Formula & Case & Method & Remark & Charge state stable throughout the band gap of amorphous In$_3$GaZn$_2$O$_8$ [e] \\
\hline
V_O with 2 added H near the a-Al$_2$O$_3$/a-In$_3$GaZn$_2$O$_8$ interface & depth in a-In$_3$GaZn$_2$O$_8$ = 6.7 Å, relative to interface 2 & r2SCAN meta-GGA & one site in one model; shallow levels aren't counted; the passivant doesn't stay bonded at the defect; the defect moves or rebonds away from this site & 4 \\
Si-on-In substitutional defect near the amorphous HfO$_2$/amorphous In$_3$GaZn$_2$O$_8$ heterointerface & depth in a-In$_3$GaZn$_2$O$_8$ = 3.3 Å, relative to interface 1 & TASK & one site in one model; shallow levels aren't counted & 1 \\